Calculated properties

## Cs₂SiAs₂ (space group Ibam)
hybrid DFT (HSE06) results
calculated energy gap: 1.8 eV

## IrNiRa₂O₆ (space group Fm3̄m)
DFT (r2SCAN) results
calculated energy gap: 0.6 eV

## CuNiMn₂ (space group Fm3̄m)
DFT (r2SCAN) results
calculated energy gap: 0.0 eV

## CuAsSe (space group Cmc2₁)
hybrid DFT (HSE06) results
calculated energy gap: 0.3 eV

## (C6O2Cl4)(Cl2) (space group C2/c)
r²SCAN+D4 results
calculated energy gap: 1.5 eV

## CsCuCdTe2 (space group I-4m2)
hybrid DFT (HSE06) results
calculated energy gap: 2.0 eV

## Tl2CuFeCl6 (space group Fm-3m)
r²SCAN+U+rVV10 results
calculated energy gap: 0.6 eV

## Ge2Si7Cl (space group R-3m)
hybrid DFT (HSE06) results
calculated energy gap: 0.9 eV